DFT results

diamond cubic Si (space group Fd-3m), Te on Si's site next to a vacancy of Si, charge +1, spin 1/2, about Cs symmetry, nucleus: Si with 4 Si at 2.36 Å, 3.81 Å from the atom with the most spin | HSE06 hybrid DFT (remark: the isotropic part lacks core polarization) | weakest principal silicon-29 hyperfine coupling: -19.5 MHz | ²⁹Si principal hyperfine coupling constant (intermediate in magnitude): -20.3 MHz | ²⁹Si principal hyperfine coupling constant of largest magnitude: -34.2 MHz
4H-SiC, substitutional fluorine impurity at the carbon site, 4H polytype, charge 0, spin 1/2, on the quasi-cubic site of C, about Cs symmetry, nucleus: Si with 4 C at 1.88 to 1.89 Å, 4.93 Å from the atom with the most spin, mean of 2 alike | HSE06 hybrid DFT (remark: the isotropic part lacks core polarization) | weakest principal silicon-29 hyperfine coupling: -20.0 MHz | ²⁹Si principal hyperfine coupling constant (intermediate in magnitude): -20.1 MHz | ²⁹Si principal hyperfine coupling constant of largest magnitude: -23.7 MHz
β-Si3N4, defect pair of a substitutional aluminum impurity at the silicon site and a substitutional carbon impurity at the silicon site, charge 0, spin 1/2, about C1 symmetry, nucleus: Si with 4 N at 1.72 to 1.74 Å, 1.72 Å from the atom with the most spin, the lower in isotropic coupling's size of 2 such | HSE06 hybrid DFT (remark: the isotropic part lacks core polarization) | weakest principal silicon-29 hyperfine coupling: 28.3 MHz | ²⁹Si principal hyperfine coupling constant (intermediate in magnitude): 29.8 MHz | ²⁹Si principal hyperfine coupling constant of largest magnitude: 31.3 MHz